{"compound": "Ba₂Ag₂SbAs", "space_group": "#187", "method": "r²SCAN+rVV10", "mh* (ab plane) [m_e]": 0.13, "hole effective mass along the c axis [m_e]": 0.86}